Simulation summary

Compound & Symmetry & measured & Method & Result \\
\hline
Ni$_{2}$NCl & No. 156 & - & PBEsol & density 5.423 g/cm³; mean distance to the nearest neighbour 1.907 Å; lattice constant a 3.164 Å; lattice constant c 5.893 Å; mean distance from the Ni site to its first shell of neighbours 1.820 Å \\
TiSnO$_{2}$S & No. 123 & - & PBE & density 4.980 g/cm³; mean distance to the nearest neighbour 2.231 Å; lattice constant a 3.919 Å; lattice constant c 5.008 Å; mean distance from the Sn site to its 4 nearest neighbours 2.771 Å \\
GaGe$_{2}$SbTe$_{5}$ & No. 156 & - & r2SCAN+rVV10 & density 6.372 g/cm³; mean distance to the nearest neighbour 2.903 Å; lattice constant a 4.165 Å; lattice constant c 16.91 Å; mean distance from the Ga site to its 6 nearest neighbours 2.909 Å \\
HfSi$_{6}$C$_{7}$ & No. 160 & - & PBEsol & density 4.628 g/cm³; mean distance to the nearest neighbour 1.907 Å; lattice constant a 3.131 Å; lattice constant c 54.65 Å; mean distance from the Hf site to its 4 nearest neighbours 2.097 Å \\
YScO$_{3}$ & No. 156 & YScO3 (perovskite, Pnma): density 4.931 g/cm³ (from unit-cell volume) & PBE & density 4.794 g/cm³; mean distance to the nearest neighbour 2.172 Å; lattice constant a 3.543 Å; lattice constant c 5.795 Å; mean distance from the Sc site to its 7 nearest neighbours 2.299 Å \\
face-centered cubic iridium & - & density 22.5 g/cm³ (given as specific gravity), a = 3.84 Å (fcc, 298 K) & PBEsol & density 22.66 g/cm³; mean distance to the nearest neighbour 2.711 Å; lattice constant a 3.833 Å; mean distance from the Ir site to its 12 nearest neighbours 2.711 Å \\
PbSnS$_{2}$ & No. 74 & PbSnS2 (teallite, Pnma): density 6.57 g/cm³ (calculated from X-ray cell) & PBEsol & density 6.561 g/cm³; mean distance to the nearest neighbour 2.894 Å; lattice constant a 8.232 Å; lattice constant b 11.65 Å; lattice constant c 8.237 Å \\
TaSi$_{4}$C$_{5}$ & No. 160 & - & LDA & density 5.364 g/cm³; mean distance to the nearest neighbour 1.905 Å; lattice constant a 3.113 Å; lattice constant c 39.10 Å; mean distance from the Ta site to its 4 nearest neighbours 2.052 Å \\